Relaxed structures from a DFT study of S at the Σ9 (114)[1-10] symmetric tilt grain boundary in bcc W

They can include metastable forms and reference structures, such as a clean host or a free molecule. Learned potentials proposed many of the starting structures, and made any amorphous part.

A bicrystal and its third vector (SW136), relaxed in r2SCAN:
137
Lattice="8.9633 0 0.0024 0 9.507 0.0113 0.007 0.0311 26.1868" pbc="T T T"
W 3.364 2.412 0.055
W 7.844 2.411 0.059
W 1.121 7.173 0.054
W 5.604 7.176 0.054
W 1.125 4.506 0.34
W 5.601 4.507 0.325
W 7.846 9.258 0.344
W 3.359 9.256 0.351
W 1.121 1.886 1.449
W 5.603 1.885 1.449
W 3.363 6.64 1.448
W 7.843 6.639 1.448
W 3.361 4.04 2.114
W 7.843 4.043 2.114
W 1.121 8.794 2.121
W 5.603 8.796 2.121
W 3.361 1.348 2.866
W 7.843 1.349 2.869
W 1.121 6.1 2.858
W 5.601 6.1 2.86
W 1.12 3.479 3.604
W 5.602 3.48 3.6
W 3.361 8.234 3.604
W 7.843 8.233 3.605
W 1.119 0.82 4.367
W 5.603 0.819 4.367
W 3.36 5.571 4.365
W 7.843 5.572 4.367
W 3.359 2.943 5.093
W 7.843 2.945 5.094
W 1.121 7.696 5.099
W 5.601 7.696 5.095
W 3.36 0.306 5.846
W 7.844 0.304 5.845
W 1.119 5.058 5.841
W 5.602 5.057 5.842
W 1.117 2.421 6.603
W 5.603 2.42 6.596
W 3.36 7.172 6.592
W 7.846 7.175 6.596
W 3.357 4.528 7.344
W 1.12 9.29 7.341
W 5.603 9.284 7.339
W 7.846 4.531 7.352
W 3.359 1.902 8.081
W 7.846 1.904 8.076
W 5.606 6.647 8.078
W 1.12 6.652 8.089
W 1.123 4.023 8.831
W 5.597 4.021 8.823
W 3.364 8.759 8.819
W 7.84 8.767 8.82
W 1.116 1.364 9.608
W 5.593 1.371 9.584
W 3.366 6.094 9.569
W 7.848 6.097 9.575
W 1.112 8.234 10.331
W 5.621 8.238 10.331
W 3.356 3.498 10.359
W 7.838 3.505 10.364
W 3.399 0.806 10.983
W 7.784 0.829 11.023
W 5.603 5.538 11.036
W 1.138 5.558 11.08
W 3.438 7.641 11.723
W 7.84 7.668 11.747
W 1.123 3 11.773
W 5.572 2.991 11.767
W 5.639 7.1 13.137
W 1.162 7.188 13.139
W 5.973 0.243 13.227
W 0.296 0.252 13.157
W 3.39 2.353 13.174
W 7.823 2.495 13.16
S 2.619 9.459 13.166
W 3.384 5.031 13.418
W 7.888 5.136 13.522
W 1.133 2.955 14.574
W 5.589 2.954 14.57
W 3.446 7.646 14.592
W 7.853 7.667 14.581
W 1.152 5.534 15.22
W 3.41 0.789 15.336
W 7.807 0.819 15.304
W 5.611 5.524 15.268
W 3.371 3.465 16
W 7.855 3.477 16.001
W 1.132 8.222 15.996
W 5.632 8.224 15.997
W 1.13 1.337 16.74
W 3.381 6.074 16.747
W 7.861 6.079 16.749
W 5.611 1.343 16.751
W 1.139 3.997 17.505
W 5.614 3.996 17.508
W 3.378 8.736 17.516
W 7.856 8.74 17.517
W 1.137 6.624 18.223
W 5.619 6.621 18.239
W 3.376 1.874 18.252
W 7.861 1.88 18.258
W 3.373 4.509 18.991
W 7.86 4.513 18.988
W 1.136 9.266 18.985
W 5.619 9.26 18.987
W 1.132 2.399 19.738
W 5.619 2.397 19.74
W 3.375 7.15 19.739
W 7.86 7.153 19.739
W 3.376 0.286 20.49
W 7.859 0.285 20.491
W 1.134 5.04 20.483
W 5.617 5.039 20.486
W 3.375 2.92 21.229
W 7.858 2.921 21.234
W 1.137 7.67 21.221
W 5.617 7.671 21.224
W 1.135 0.796 21.963
W 5.618 0.795 21.962
W 3.376 5.549 21.966
W 7.858 5.549 21.965
W 1.135 3.46 22.733
W 5.618 3.46 22.735
W 3.376 8.212 22.729
W 7.859 8.212 22.728
W 3.377 1.323 23.498
W 7.858 1.323 23.496
W 1.137 6.079 23.49
W 5.617 6.08 23.492
W 3.376 4.035 24.174
W 7.858 4.037 24.179
W 1.136 8.789 24.166
W 5.618 8.787 24.164
W 1.137 1.861 24.881
W 5.617 1.858 24.881
W 3.377 6.616 24.883
W 7.858 6.616 24.883

A bicrystal and its third vector (SW68), relaxed in r2SCAN:
69
Lattice="6.7224 -4.7535 0.0023 2.2408 4.7535 0.0069 0.0269 0.0255 26.2778" pbc="T T T"
W 3.367 2.41 0.049
W 5.61 -2.341 0.054
W 3.369 -0.255 0.338
W 7.851 -0.253 0.339
W 1.128 1.882 1.446
W 5.608 1.883 1.445
W 1.126 -0.717 2.106
W 5.609 -0.716 2.115
W 5.608 -3.411 2.853
W 3.366 1.342 2.859
W 3.364 -1.278 3.591
W 7.848 -1.281 3.603
W 1.124 0.813 4.363
W 5.607 0.813 4.361
W 5.607 -1.816 5.089
W 3.364 2.937 5.09
W 3.364 0.299 5.842
W 7.848 0.299 5.839
W 3.366 -2.337 6.583
W 7.848 -2.338 6.597
W 1.126 -0.225 7.335
W 5.606 -0.229 7.337
W 5.61 -2.863 8.059
W 3.365 1.898 8.08
W 3.367 -0.752 8.813
W 7.842 -0.75 8.821
W 1.123 1.335 9.595
W 5.603 1.344 9.555
W 5.614 -1.271 10.343
W 3.366 3.473 10.345
W 3.417 0.825 11.005
W 7.798 0.813 11.022
W 3.423 -1.836 11.746
W 7.845 -1.79 11.773
W 5.678 -2.291 13.18
S 2.654 0.04 13.203
W 0.335 0.209 13.202
W 3.45 2.383 13.2
W 5.842 0.34 13.595
W 3.466 -1.832 14.634
W 7.888 -1.855 14.658
W 3.463 0.802 15.392
W 7.854 0.785 15.376
W 5.67 -1.297 16.084
W 3.41 3.461 16.071
W 1.173 1.309 16.831
W 5.66 1.327 16.845
W 3.419 -0.78 17.583
W 7.897 -0.785 17.607
W 5.662 -2.896 18.334
W 3.419 1.863 18.326
W 1.181 -0.257 19.064
W 5.658 -0.256 19.077
W 3.419 -2.368 19.819
W 1.176 2.385 19.827
W 3.417 0.273 20.57
W 7.899 0.273 20.575
W 5.658 -1.847 21.317
W 3.418 2.906 21.311
W 1.178 0.782 22.049
W 5.66 0.782 22.05
W 3.42 -1.308 22.811
W 7.901 -1.309 22.82
W 5.661 -3.442 23.574
W 3.421 1.31 23.58
W 1.179 -0.731 24.25
W 5.662 -0.732 24.258
W 1.18 1.848 24.967
W 5.661 1.847 24.967
